Calculated properties

formula; case; functional; remark; result
acid-mediated (H3O⁺) hydrolytic rupture of the Si–O bond in the oxidized-SiGe model compound Si(OH)3-OGe(OH)3 in water; extra explicit waters: 3, etchant: 1 M, mechanism: associative; r²SCAN-D4/SMD//B3LYP-D4; "this method missed its lab check; in ωB97M-V/SMD it lies below a neighboring minimum, so is no barrier from that side; probably too high, as the hydronium must stay beside the bond"; "Gibbs energy of the second transition state relative to the separated reactants (H transfer, 25 °C) 66.5 kJ/mol; Gibbs energy of the third transition state relative to the separated reactants (Si-O breaks, 25 °C) 78.5 kJ/mol"
cleavage of the Sn–O bond in the tin-oxo resist model cluster Sn(OH)3-OSn(OH)2CH3 by aqueous H3PO4; 3 extra explicit H2O, [etchant] = 1 M, incoming ligand coordinates to the metal first; ωB97M-V/SMD//B3LYP-D4; "this method missed its lab check; no saddle was found, so a constrained structure stands in for it; in ωB97M-V/SMD it lies below a neighboring minimum, so is no barrier from that side; includes the metal's uptake of water; the metal may hold too few waters; forms with a further bridge, which can be much lower, were left out"; Gibbs energy of the second transition state relative to the separated reactants (Sn-O breaks, 25 °C) -37.6 kJ/mol
cleavage of the Si(OH)2-Si backbond by OH⁻ in water on an edge of the H-capped Si10 cage model of Si(100); extra explicit waters: 3, etchant: 1 M, mechanism: associative; ωB97M-V/SMD//B3LYP-D4; "this method missed its lab check; in ωB97M-V/SMD it lies below a neighboring minimum, so is no barrier from that side"; Gibbs energy of the second transition state relative to the separated reactants (Si-Si breaks, 25 °C) -4.9 kJ/mol
water attack on the SiN_x model cluster Si(NH2)2(OH)-NHSiH3 in the aqueous phase with rupture of the Si–N bond; 3 additional explicit water molecules, pure water, associative mechanism; PBE0-D3(BJ)/SMD//B3LYP-D4; "this method missed its lab check; in ωB97M-V/SMD it lies below a neighboring minimum, so is no barrier from that side"; "Gibbs energy of the second transition state relative to the separated reactants (2 H transfers, 25 °C) 47.9 kJ/mol; Gibbs energy of the fourth transition state relative to the separated reactants (H transfer, 25 °C) 21.2 kJ/mol"
the aqueous cleavage of the Si-O bond of Si(CH3)2F-OSiH3 (a cluster model of a low-k organosilicate) by water; 3 further explicit waters, in pure water, associative path; r²SCAN-D4/SMD//B3LYP-D4; "this method missed its lab check; in ωB97M-V/SMD it lies below a neighboring minimum, so is no barrier from that side"; Gibbs energy of the second transition state relative to the separated reactants (Si-O breaks and H transfer, 25 °C) 81.2 kJ/mol
aqueous cleavage of the Si-O bond of Si(CH=CH2)(OH)2-OSiH3 (a cluster model of a low-k film or a silane's monolayer) by HF; extra explicit waters: 3, etchant: 1 M, mechanism: associative; ωB97M-V/SMD//B3LYP-D4; "this method missed its lab check; in ωB97M-V/SMD it lies below a neighboring minimum, so is no barrier from that side"; "Gibbs energy of the second transition state relative to the separated reactants (H transfer, 25 °C) 44.2 kJ/mol; Gibbs energy of the third transition state relative to the separated reactants (Si-O breaks, 25 °C) 38.0 kJ/mol"
Si-Si scission by HF2⁻(aq) (Si model cluster: Si(SiH3)2(OH)-SiH3); 1 further explicit water, etchant at 1 mol/L, associative path; DLPNO-CCSD(T)/CBS//B3LYP-D4 plus ωB97M-V/SMD solvation; "this method missed its lab check; no saddle was found, so a constrained structure stands in for it; with so few waters the separated reactants lie too high, so the etchant seems too reactive"; Gibbs energy of the second transition state relative to the separated reactants (Si-Si breaks, 25 °C) 82.1 kJ/mol
aqueous-phase water attack that cleaves the Si-O bond of a low-k carbon-doped oxide model (the Si(OSiH3)2(CH3)-OSiH3 cluster); 3 additional explicit water molecules, pure water, associative mechanism; ωB97M-V/SMD//B3LYP-D4; "this method missed its lab check; in ωB97M-V/SMD it lies below a neighboring minimum, so is no barrier from that side"; Gibbs energy of the second transition state relative to the separated reactants (H transfer, 25 °C) 105.2 kJ/mol